Computed values

1. HfV2Ga4 (I4/mmm): vdW-DF3-opt1 density of states N(E) averaged over approximately E_F ± 0.2 eV 0.376 states/eV per atom